First-principles data

r2SCAN+rVV10 run on Tb7MnI12 (space group R-3) finished: conduction-band effective mass = 3.80 mₑ
r²SCAN run on orthorhombic Ag4Sc5Si6 (space group Immm) finished: N_3d(EF) of Sc in states/(eV·Sc atom) = 0.85, N_4d(EF) of Ag in states/(eV·Ag atom) = 0.060, N_3p(EF) of Si in states/(eV·Si atom) = 0.16
r²SCAN run on tetragonal FePd6Sb (space group P4/mmm) finished: Vzz(Fe) = 0.77 ×10²¹ V/m², EFG asymmetry parameter η at the Fe site = 0.00, Vzz(Sb) = 1.48 ×10²¹ V/m², EFG asymmetry parameter η at the Sb site = 0.00, abs(CQ) for Sb = 19.5 MHz, highest ν_NQR(Sb) = 5.84 MHz
r2SCAN shifted to the HSE06 gap run on trigonal AtCsO6Pt (space group P312) finished: calculated excess of the optical onset over the energy gap = 0.17 eV, direct absorption onset at α = 10 μm⁻¹ = 2.29 eV, direct-transition absorption coefficient α(589 nm) = 0.00 per μm, ideal solar cell efficiency for a 0.5 μm thick absorber with direct absorption only = 14.9 %
r2SCAN+rVV10 shifted to the HSE06 gap run on tetragonal CdK2MgSb2 (space group P-4m2) finished: ordinary refractive index at 589 nm = 3.56, refractive index n in the crystallographic c direction at λ = 589 nm = 3.26
r2SCAN+rVV10 shifted to the HSE06 gap run on Ca2TeAt2 (space group P-3m1) finished: direct absorption onset at α = 1 μm⁻¹ = 3.88 eV, calculated excess of the optical onset over the energy gap = 0.68 eV, direct absorption onset at α = 10 μm⁻¹ = 3.97 eV, direct-transition absorption coefficient α(589 nm) = 0.00 per μm, ideal solar cell efficiency for a 0.5 μm thick absorber with direct absorption only = 0.1 %
r²SCAN run on Fe3Al (space group Fm-3m) finished: reflectivity (450 nm) = 50 %, reflectivity (550 nm) = 60 %, reflectivity (633 nm) = 57 %, reflectivity (650 nm) = 58 %
r2SCAN+SOC run on orthorhombic ordered ZrI0.5Cl2.5 (space group Amm2) finished: valence-band spin splitting = 0.00 meV, spin splitting of the conduction band = 0.00 meV
r2SCAN+rVV10 run on hexagonal Fr2NaSb (space group P6_3/mmc) finished: valence-band separation Ev1 − Ev2 = 0.00 eV
r²SCAN run on tetragonal MnSiTa4 (space group P4/mcc) finished: average Bader charge of Ta = 0.60 e, average Bader charge of Mn = -1.05 e, average Bader charge of Si = -1.36 e
r²SCAN run on monoclinic BaCu2F8 (space group C2) finished: elastic stiffness constant C46 = -2.0 GPa
r2SCAN+rVV10 run on orthorhombic Ag2SiTe3 (space group Imm2) finished: color coordinate L* = 63, color coordinate a* = -2, color parameter b* = 0.00, metric chroma C*ab = 2
r²SCAN run on tetragonal Au2OSc4 (space group I4/mmm) finished: color coordinate L* = 74, color coordinate a* = -5, color parameter b* = -2, metric chroma C*ab = 6
r²SCAN run on tetragonal CsO2Sc (space group I-42d) finished: Vzz(Cs) = 5.03 ×10²¹ V/m², EFG asymmetry parameter η at the Cs site = 0.00, abs(CQ) for Cs = 0.417 MHz, highest ν_NQR(Cs) = 0.089 MHz, Vzz(Sc) = 1.44 ×10²¹ V/m², EFG asymmetry parameter η at the Sc site = 0.00
r²SCAN run on YPd2Sn4 (space group Pnma) finished: density of states at the Fermi energy including spin-orbit interaction = 0.35 per eV per atom
r²SCAN run on Ra3TcO6 (space group C2/m) finished: Vzz(Tc) = 8.43 ×10²¹ V/m², EFG asymmetry parameter η at the Tc site = 0.10, abs(CQ) for Tc = 26.3 MHz, highest ν_NQR(Tc) = 4.38 MHz